DFT results

formula & symmetry & system & functional & remark & result \\
\hline
Sn$_2$S$_2$SeTe & P3m1 & neutral Te vacancy, periodic cell with 24 atoms & PBE+D3(BJ) & - & mean outward shift of the defect site's first shell of neighbours -0.100 Å; largest shift of a host atom 0.371 Å \\
Ag-Cu-Sn compound AgCuSn & I4/mmm & Zn incorporated on the Sn sublattice, 25% Zn substitution & DFT-r2SCAN & - & lattice constant a 4.115 Å; mean distance from the doped site to its 9 nearest neighbours 2.758 Å; change in volume per atom -4.106 % \\
Si$_2$CGe & P3m1 & N incorporated on the C sublattice (site 1 of 2), substituted fraction x = 1/8 & GFN1-xTB (tight binding) & - & density of states within about 0.4 eV of the Fermi level 0.147 states/eV per atom \\
Ge$_2$Sc$_2$Te$_5$ & P$\bar{3}$m1 & - & DFT-HSE06 & - & calculated band gap 1.10 eV \\
A15 Ti$_3$Ir & - & Hf incorporated on the Ti sublattice, 8.33% Hf substitution & DFT-PBEsol & - & density of states within about 0.4 eV of the Fermi level 1.256 states/eV per atom \\
cadmium zinc bromide CdZnBr$_4$ & C2/m & - & PET-OMAD-S+D3(BJ) (machine-learned potential) & - & bulk modulus 27 GPa \\
As$_2$PN$_5$ & Cm & Ge incorporated on the As sublattice (4-fold site), 25% Ge substitution & DFT-r2SCAN & - & lattice constant a 14.68 Å; lattice constant b 2.790 Å; lattice constant c 4.589 Å; mean distance from the doped site to its 4 nearest neighbours 1.806 Å; change in volume per atom -0.366 % \\
Ga$_3$Al$_2$P$_2$As$_3$ & Cm & neutral As-on-P antisite defect (next to 3 Al and 1 Ga), periodic cell with 30 atoms & DFT-PBEsol & - & mean outward shift of the defect site's first shell of neighbours 0.062 Å; largest shift of a host atom 0.065 Å \\
HfSi$_3$O$_8$ & C2/m & neutral O vacancy (site 3 of 3), periodic cell with 24 atoms & DFT-PBEsol & - & mean outward shift of the defect site's first shell of neighbours -0.204 Å; largest shift of a host atom 0.581 Å \\
lithium carbide LiC & Immm & (010) facet, 16.9 Å thin film & PBE+D3(BJ) & - & electron affinity 3.51 eV \\
Ge$_3$Si$_3$N$_8$ & C2 & neutral N vacancy (site 4 of 4), periodic cell with 28 atoms & DFT-PBE & doubtful & net spin moment of the cell 0.482 μB; largest spin moment on one atom 0.035 μB \\
In$_3$Sb$_2$As & Cmc2$_1$ & - & MACE-MPA-0 (machine-learned potential) & - & formation energy -0.16 eV per atom \\